Calculated properties

With RPBE ΔSCF on r²SCAN+rVV10 geometries, we obtain for an In atom (in Cl2In; bonded to 2 Cl, and to Ta of the surface) of reacted InCl3 (split into Cl2In (on Ta) and Cl (on Ta)) on structurally distorted (100)-oriented cubic TaN with a bare surface (adsorbed at a surface density of 0.65 × 10¹⁴ per cm²) (remark: its lab check passed, but had no case like this; the thin slab distorts; the surface is metastable, as it has a lower form; the slab is probably too thin, so it may be 0.4 eV off; its calibration, in a metal, may not carry over; other products may be lower) an In 3d5/2 binding energy (referenced to the Fermi level, calibrated to one measured line) of 444.29 eV. Calculations on a surface In atom (bonded to 5 O, and to O of the adsorbate; 0.9 Å below the adsorbate-free surface's top heavy atom) beside intact adsorbed MeOH on (111)-oriented bixbyite In2O3 with a bare surface (adsorbed at a surface density of 0.56 × 10¹⁴ per cm²) with r²SCAN ΔSCF on r²SCAN+rVV10 geometries (remark: its calibration, in a metal, may not carry over) yield a BE(In 3d5/2) relative to E_vac of the surface prior to adsorption (single-line experimental calibration) of 449.27 eV. Calculations on an In atom (bonded to 3 Cl, and to 3 Rh of the surface) of intact adsorbed InCl3 on bare Rh(111) (coverage 1.01 per nm²) with r²SCAN ΔSCF on r²SCAN+rVV10 geometries (remark: its lab check passed, but had no case like this; its calibration, in a metal, may not carry over; at best metastable, as a reacted form is lower) yield an In 3d5/2 binding energy (referenced to the Fermi level, calibrated to one measured line) of 443.98 eV.